Within r2SCAN, Sr2HfO3F2 (P4/nmm) is found to have a me* of 0.53 m₀.
Rb₂Ga₂Br₅Cl (#1) was studied in r2SCAN, where its volume equals 36.3 Å³/atom.
Pb₃Hf₂ZrO₉ (#156) was studied in M08-HX, where its calculated minimum direct energy gap equals 6.861 eV.
Within MACE-MPA-0 (machine-learned potential), TiNbMo₄ (#216) is found to have a longitudinal wave speed cL in a polycrystal of 5.954 km s⁻¹, a polycrystalline shear wave velocity of 2.899 km s⁻¹ and a Debye temperature derived from elastic moduli of 378.5 K.
Within MS0, La₂SbTe (#123) is found to have an enthalpy of formation of -1.55 eV/atom.
Within SevenNet-0 (machine-learned potential), Ba₂GaAl₇ (#115) is found to have a volume of 23.9 Å³/atom.
In experiments on unstrained MnPt3 (Cu3Au type, Pm-3m), the saturation moment per atom is 1.01 μB (0 K, ordered state). Within LDA (VWN), Cu3Au-type MnPt₃ (biaxially strained by +1% in the (111) plane) is found to have a magnetization M of 1.05 μB per atom.
Ag₂CdO₄ (#88) was studied in PBEsol, where its volume equals 12.2 Å³/atom.